DFT results

| crystal | space group | case | method | remark | result |
|---|---|---|---|---|---|
| gold tin antimonide Au<sub>2</sub>Sn<sub>2</sub>Sb | Cmc2<sub>1</sub>, orthorhombic | (010) surface plane, 6.3 Å film | r²SCAN | doubtful | density of states within about 0.2 eV of the Fermi energy 0.540 states/eV per atom |
| intermetallic PdNiAuIn<sub>2</sub> | P3m1, trigonal | (11-20) surface plane, 4.4 Å film | HSE06 | - | density of states within about 0.2 eV of the Fermi energy 0.354 states/eV per atom |
| nickel silicide NiSi | Pmmn, orthorhombic | - | WC | - | density of states within about 0.2 eV of the Fermi energy 0.273 states/eV per atom; avg. Fermi velocity v<sub>F</sub> 5.870 10⁵ m/s |
| intermetallic V<sub>8</sub>Pt | I4/mmm, tetragonal | (101) surface plane, 8.6 Å film | HSE06 | - | density of states within about 0.2 eV of the Fermi energy 0.722 states/eV per atom |
| hafnium vanadium nitride Hf<sub>4</sub>VN<sub>4</sub> | I4/m, tetragonal | - | r²SCAN | - | density of states within about 0.2 eV of the Fermi energy 0.357 states/eV per atom |
| intermetallic LaRuZn | - | thin film exposing the (10-10) face, about 12 Å thick (on the ordered crystal's own axes) | optB88-vdW | - | density of states within about 0.2 eV of the Fermi energy 0.575 states/eV per atom |
| intermetallic Mg<sub>3</sub>Ir<sub>2</sub>CuIn<sub>3</sub> | P-62m, hexagonal | (10-10) surface plane, 13.2 Å film | r²SCAN | doubtful | density of states within about 0.2 eV of the Fermi energy 0.373 states/eV per atom |
| hafnium niobium carbide Hf<sub>2</sub>NbC<sub>3</sub> | P-3m1, trigonal | (10-10) surface plane, 11.1 Å film | vdW-DF3-opt2 | - | density of states within about 0.2 eV of the Fermi energy 0.322 states/eV per atom |
| intermetallic PdTl<sub>2</sub> | I4/mcm, tetragonal | (101) surface plane, 6.5 Å film | GGA-PBEsol | - | density of states within about 0.2 eV of the Fermi energy 0.567 states/eV per atom |
| ZrCuGa | Pnma | (010) surface, 6.2 Å film | GGA-PBEsol | - | density of states within about 0.2 eV of the Fermi energy 0.920 states/eV per atom |
| intermetallic UPtAl | P-62m, hexagonal | (10-10) surface plane, 11.9 Å film | LDA | - | density of states within about 0.2 eV of the Fermi energy 2.319 states/eV per atom; spin polarization around the Fermi energy 67.36 %; maximum local spin moment 2.154 Bohr magnetons |
| europium rhodium germanide EuRh<sub>2</sub>Ge<sub>2</sub> | I4/mmm, tetragonal | (100) surface plane, 6.2 Å film | HSEsol | - | density of states within about 0.2 eV of the Fermi energy 0.493 states/eV per atom; spin polarization around the Fermi energy 9.89 %; maximum local spin moment 6.982 Bohr magnetons |